{"compound": "orthorhombic InAu2Ba4", "space_group": "Cmmm, no. 65", "method": "r2SCAN", "states at the Fermi level [per eV per atom]": 0.89}
{"compound": "rhombohedral BiAuCa", "space_group": "R3m, no. 160", "method": "r²SCAN+rVV10", "states at the Fermi level [per eV per atom]": 0.21}
{"compound": "cubic GaRhMnNb", "space_group": "F-43m, no. 216", "method": "r2SCAN", "states at the Fermi level [per eV per atom]": 0.69}
{"compound": "cubic GaCuPd2", "space_group": "Fm-3m, no. 225", "method": "r2SCAN", "states at the Fermi level [per eV per atom]": 0.40}
{"compound": "monoclinic PtPdCa4", "space_group": "C2/c, no. 15", "method": "r2SCAN", "states at the Fermi level [per eV per atom]": 0.43}
{"compound": "LiRu2Ga3", "space_group": "Cmmm", "method": "r2SCAN", "states at the Fermi level [per eV per atom]": 0.32}
{"compound": "tetragonal Ru2VNb5", "space_group": "I4/mmm, no. 139", "method": "r2SCAN", "states at the Fermi level [per eV per atom]": 0.53}
{"compound": "rhombohedral Au2Co3Ta2", "space_group": "R-3m, no. 166", "method": "r2SCAN", "states at the Fermi level [per eV per atom]": 0.47}
{"compound": "tetragonal AlNiTa4", "space_group": "P4/mcc, no. 124", "method": "r2SCAN", "states at the Fermi level [per eV per atom]": 0.70}
{"compound": "tetragonal Ni2FeTi", "space_group": "P4/mmm, no. 123", "method": "r2SCAN", "states at the Fermi level [per eV per atom]": 0.39}
{"compound": "orthorhombic Zr5Sc5As6", "space_group": "Amm2, no. 38", "method": "r2SCAN", "states at the Fermi level [per eV per atom]": 0.45}
{"compound": "monoclinic AuMg3Ca", "space_group": "P21/m, no. 11", "method": "r2SCAN", "states at the Fermi level [per eV per atom]": 0.52}
{"compound": "VPd5Au2", "space_group": "I4/mmm", "method": "r2SCAN", "states at the Fermi level [per eV per atom]": 0.54}
{"compound": "tetragonal PdIrRh6", "space_group": "P4/mmm, no. 123", "method": "r2SCAN", "states at the Fermi level [per eV per atom]": 1.12}
{"compound": "trigonal NiRbCs2Br6", "space_group": "P-3m1, no. 164", "method": "r²SCAN+U+rVV10", "states at the Fermi level [per eV per atom]": 0.22}
{"compound": "orthorhombic Au6ScY", "space_group": "Pmm2, no. 25", "method": "r2SCAN", "states at the Fermi level [per eV per atom]": 0.37}